AgCl₄Na (P1̄)
functional: r2SCAN+rVV10
D_calc: 3.02 g/cc
cohesive energy (E_coh): 2.58 eV per atom

V₃O₇ (trivanadium heptaoxide) (P2₁/m)
functional: r2SCAN+U
atomic volume: 15.2 Å³/atom

NaTlCl2 (Fd-3m)
functional: HSE06
calculated direct band gap: 4.49 eV

Cl₆LiRb₂Sc (Fm3̄m)
functional: diffusion Monte Carlo on cohesion (with LDA's fixed nodes, against r2SCAN)
ΔE_coh (DMC − DFT): -0.01 eV per atom